First-principles data

compound, system, theory, remark, result
polar orthorhombic Hf0.5Zr0.5O2 (space group Pca2_1) with 3.12% of the cations replaced by Y and 3.12% by P, "stress-free, one Hf15Zr15YPO64 SQS, monodomain, 1 = long axis, 3 = polarization direction with fluorite as the nonpolar reference", DFT-LDA, not checked against measurements, "d33 piezoelectric coefficient -2.5 pm/V; d31 piezoelectric coefficient -1.6 pm/V; d32 piezoelectric coefficient -2.3 pm/V; d15 piezoelectric coefficient -1.2 pm/V; d24 piezoelectric coefficient 9.0 pm/V; clamped-film piezoelectric coefficient d33,f along c -3.96 pm/V"
polar orthorhombic ZrO2 (space group Pca2_1) with 6.25% of the cations replaced by Mg and 12.5% by Nb, "stress-free, one Zr26Nb4Mg2O64 SQS, monodomain, 1 = long axis, 3 = polarization direction with fluorite as the nonpolar reference", r2SCAN+rVV10, not checked against measurements, "d33 piezoelectric coefficient -2.5 pm/V; d31 piezoelectric coefficient -5.4 pm/V; d32 piezoelectric coefficient -3.2 pm/V; d15 piezoelectric coefficient -4.0 pm/V; d24 piezoelectric coefficient 9.9 pm/V; clamped-film piezoelectric coefficient d33,f along c -4.91 pm/V"
polar orthorhombic Hf0.5Zr0.5O2 (space group Pca2_1) with 6.25% of the cations replaced by Al and 6.25% by P, "stress-free, one Hf14Zr14Al2P2O64 SQS, monodomain, 1 = long axis, 3 = polarization direction with fluorite as the nonpolar reference", DFT-LDA, "not checked against measurements; uncertain, as one strain is very soft; functionals disagree widely", d33 piezoelectric coefficient -1.1 pm/V
chromium-doped wurtzite GaN (4.17% of cation sites), "no applied stress, one SQS realization with cell contents Ga46Cr2N48, uniformly poled (one domain)", r²SCAN, "the same calculation in r2SCAN+rVV10 missed its lab check; the gap is narrow, which makes responses unsure; uncertain, as one strain is very soft", d33 piezoelectric coefficient 2.8 pm/V; d31 piezoelectric coefficient -1.4 pm/V; d15 piezoelectric coefficient -2.4 pm/V
"layer-doped Pca21 HfO2 (La cation fraction 6.25%, adjacent cation planes parallel to the ab plane filled in succession, charge compensated by vacancies on 1.56% of the O sublattice)", "zero external stress, Hf30La2O63 periodic cell, one domain, index 1 for the long axis and 3 for the polar axis, pointing along P relative to fluorite", DFT-LDA, not checked against measurements, "d33 piezoelectric coefficient -3.1 pm/V; d31 piezoelectric coefficient -1.4 pm/V; d32 piezoelectric coefficient -2.2 pm/V; d15 piezoelectric coefficient -1.8 pm/V; d24 piezoelectric coefficient 7.6 pm/V; clamped-film piezoelectric coefficient d33,f along c -4.35 pm/V"
"vacancy-compensated Eu-doped Pca2₁ Hf0.5Zr0.5O2, Eu on 12.5% of cation sites and vacancies on 3.12% of O sites", "stress-free, one Hf14Zr14Eu4O62 SQS, monodomain, 1 = long axis, 3 = polarization direction with fluorite as the nonpolar reference", GGA-PBEsol, not checked against measurements, "d33 piezoelectric coefficient -1.5 pm/V; d31 piezoelectric coefficient 2.5 pm/V; d32 piezoelectric coefficient -3.3 pm/V; d15 piezoelectric coefficient 4.5 pm/V; d24 piezoelectric coefficient 11.2 pm/V; clamped-film piezoelectric coefficient d33,f along c -1.89 pm/V"
wurtzite ZnO:Sc with 12.5% cation-site substitution and 6.25% of cation sites vacant for charge compensation, "no applied stress, one SQS realization with cell contents Zn39Sc6O48, uniformly poled (one domain)", GGA-PBEsol, the same calculation in r2SCAN+rVV10 missed its lab check, "d33 piezoelectric coefficient 19.9 pm/V; d31 piezoelectric coefficient -7.9 pm/V; d15 piezoelectric coefficient -10.3 pm/V; clamped-film piezoelectric coefficient d33,f along c 10.39 pm/V"
"Sr-substituted polar orthorhombic Hf0.5Zr0.5O2 with Sr on 3.12% of cation sites, having compensating vacancies on 1.56% and uncompensated vacancies on 3.12% of its O sites", "stress-free, one Zr16Hf15SrO61 SQS, monodomain, 1 = long axis, 3 = polarization direction with fluorite as the nonpolar reference", r2SCAN+rVV10, not checked against measurements, "d33 piezoelectric coefficient -2.5 pm/V; d31 piezoelectric coefficient -1.1 pm/V; d32 piezoelectric coefficient -2.4 pm/V; d15 piezoelectric coefficient 0.0 pm/V; d24 piezoelectric coefficient 8.7 pm/V; clamped-film piezoelectric coefficient d33,f along c -3.68 pm/V"